First-principles data

crystal; space group; system; method; remark; result
rutile GeO2; P42/mnm; Ga on Ge's site next to N on O's site, charge +4, C1 symmetry; PBEsol at r2SCAN's lattice; -; mean distance from N to 2 O neighbours (for the defect's N) 1.272 Å
ZnO; -; N–Na complex (NO–NaZn), C1 geometry, q = +4; DFT-r2SCAN; further local modes may be missing; "mean distance from N to 2 O neighbours (for the defect's N) 1.257 Å; net spin moment 0 μB"
β-Ga2O3; C2/m; Li on Ga's site next to N on O's site, charge +2, at a 3-fold site of O and a 4-fold site of Ga, C1 symmetry; HSE06 at r2SCAN's lattice; -; "mean distance from N to 2 O neighbours (for the defect's N, 80-site cell, one k-point) 1.331 Å; bond length Li-O (the shortest at the defect, 80-site cell, one k-point) 1.736 Å"